DFT results

Sn₃Se₄S₂, free-standing 2D crystal, -1% in-plane uniaxial strain perpendicular to the shortest lattice vector | HSE06@PBE | conduction band minimum below the vacuum level 5.0 eV
SnGe₅Te₃Se₃, free-standing 2D crystal | HSEsol (remark: doubtful) | conduction band minimum below the vacuum level 3.5 eV
CuCl₂, free-standing 2D crystal, -3% in-plane uniaxial strain perpendicular to the shortest lattice vector | PBEsol+U (remark: doubtful: it relaxed to a cell whose proportions differ from the given one's by over 8%) | conduction band minimum below the vacuum level 6.1 eV
ordered W₀.₅Mo₀.₅Se₂, free-standing 2D crystal, uniaxially strained by +2.4% along a shortest lattice vector | GGA-PBEsol | conduction band minimum below the vacuum level 3.8 eV
GeS, free-standing 2D crystal, ΔL/L0 = +1.6% along the in-plane direction orthogonal to a shortest lattice vector, other dimensions clamped | GGA-PBE | conduction band minimum below the vacuum level 3.2 eV
PtSe₂, free-standing 2D crystal, ΔL/L0 = +4% along the in-plane direction orthogonal to a shortest lattice vector, other dimensions clamped | HSE06@PBE | conduction band minimum below the vacuum level 4.3 eV
BN, free-standing 2D crystal, uniaxially strained by -1.2% along a shortest lattice vector | r²SCAN | conduction band minimum below the vacuum level 0.8 eV
Sb₂Se₂Te, free-standing 2D crystal | GGA-PBEsol (remark: doubtful) | conduction band minimum below the vacuum level 4.7 eV